{"formula": "BaZn₂Si₂O₇", "sg": "Cmcm", "xc": "r²SCAN", "1D u_rms(Ba) at 298 K [Å]": 0.106, "1D u_rms(Zn) at 298 K [Å]": 0.091, "1D u_rms(Si) at 298 K [Å]": 0.081, "1D u_rms(O) at 298 K [Å]": 0.106}
{"formula": "NiAs-type chromium monotelluride", "sg": "P6₃/mmc", "xc": "r²SCAN", "1D u_rms(Cr) at 298 K [Å]": 0.114, "1D u_rms(Te) at 298 K [Å]": 0.105}
{"formula": "La₄MnOSe₆", "sg": "P6₃mc", "xc": "r²SCAN", "1D u_rms(La) at 298 K [Å]": 0.112, "1D u_rms(Mn) at 298 K [Å]": 0.122, "1D u_rms(O) at 298 K [Å]": 0.093, "1D u_rms(Se) at 298 K [Å]": 0.107}
{"formula": "Cr3Ge", "sg": "Pm-3n", "xc": "r²SCAN", "1D u_rms(Cr) at 298 K [Å]": 0.064, "1D u_rms(Ge) at 298 K [Å]": 0.065}